At the PBEsol level, the band of the O-H stretch of hydrogen-bonded OH bonded to Hf and Si (one mode per cell) at the reacting site before the step O-HfCl3* + glycol → O-HfCl2(OCH2CH2OH)* + HCl (earlier: HfCl4 binds at O-H and loses Cl as HCl) on α-cristobalite SiO2(101) with 4.9 single silanols per nm² (1.6 nm² cell) (remark: not checked against measurements; rough, from few k-points) shows an IR intensity per cell summed over both in-plane directions of 860 km/mol.